Crystal & Symmetry & Case & Functional & Remark & Result \\
\hline
cubic Y$_2$O$_3$ & Ia-3 & Ge–Ca defect pair (Ge$_{\mathrm{Y}}$–Ca$_{\mathrm{Y}}$), charge +1, spin 1/2, on the Y site with 6 O at a mean 2.28 Å and the Y site with 6 O at a mean 2.28 Å, about C1 symmetry, nucleus: Ge with 4 O at 1.79 to 1.82 Å, part of the defect, 2.93 Å from the atom with the most spin & r2SCAN on HSE06 geometries & - & C$_Q$(⁷³Ge) 19.9 MHz; spin density integrated over the atom's Voronoi cell -0.004 electrons \\
α-quartz GeO$_2$ & P3$_1$21 & Ti replacing Ge (Ti$_{\mathrm{Ge}}$), charge +1, spin 1/2, about C1 symmetry, nucleus: Ge with 4 O at 1.71 to 1.85 Å, 1.85 Å from the atom with the most spin & HSE & a lower, rearranged state exists & C$_Q$(⁷³Ge) -61.5 MHz; quadrupole asymmetry parameter 0.13; spin density integrated over the atom's Voronoi cell -0.009 electrons; PAW-sphere s spin population of the atom -0.004 electrons; integrated p spin density inside the atomic PAW sphere -0.012 electrons; d-projected spin magnetization within the atom's PAW sphere 0.001 electrons \\
wurtzite AlN & P63mc & Ge on Al's site next to S on N's site, charge +1, spin 1/2, about Cs symmetry, nucleus: Ge with 3 N at 1.90 to 1.91 Å and 1 S at 2.34 Å, part of the defect and with the most spin & r2SCAN on HSE06 geometries & this charge is never the stable one & C$_Q$(⁷³Ge) 6.68 MHz; spin density integrated over the atom's Voronoi cell 0.340 electrons \\
quartz (SiO$_2$) & P3$_2$21 & Na–Ge defect pair (Na$_{\mathrm{i}}$–Ge$_{\mathrm{Si}}$), charge 0, spin 1/2, about C1 symmetry, nucleus: Ge with 4 O at 1.82 to 1.91 Å, part of the defect and with the most spin & PBEsol on HSE06 geometries & this charge is never the stable one & C$_Q$(⁷³Ge) -40.4 MHz; spin density integrated over the atom's Voronoi cell 0.471 electrons \\
beta-Ga$_2$O$_3$ & - & O–Ge defect pair (O$_{\mathrm{i}}$–Ge$_{\mathrm{Ga}}$), charge 0, spin 1/2, on the Ga site with 4 O at a mean 1.84 Å, about C1 symmetry, nucleus: Ge with 5 O at 1.79 to 1.88 Å, part of the defect, 1.88 Å from the atom with the most spin & r2SCAN on HSE06 geometries & this charge is never the stable one & C$_Q$(⁷³Ge) -22.2 MHz; spin density integrated over the atom's Voronoi cell -0.002 electrons \\
α-Al2O3 & R-3c & Ge on Al's site next to Ge on Al's site, charge +1, spin 1/2, about C3 symmetry, nucleus: Ge with 3 O at 1.89 Å, part of the defect and with the most spin & DD-PBE0 on HSE06 geometries & this charge is never the stable one & C$_Q$(⁷³Ge) -21.2 MHz; spin density integrated over the atom's Voronoi cell 0.411 electrons \\
hexagonal La$_2$O$_3$ & - & vacancy–Ge defect pair (V$_{\mathrm{La}}$–Ge$_{\mathrm{La}}$), charge -1, spin 1/2, about C1 symmetry, nucleus: Ge with 4 O at 1.76 to 1.79 Å, part of the defect, 3.37 Å from the atom with the most spin & HSE & this charge is never the stable one & C$_Q$(⁷³Ge) -19.8 MHz; quadrupole asymmetry parameter 0.74; spin density integrated over the atom's Voronoi cell -0.002 electrons; PAW-sphere s spin population of the atom -0.001 electrons; integrated p spin density inside the atomic PAW sphere -0.001 electrons; d-projected spin magnetization within the atom's PAW sphere 0.001 electrons \\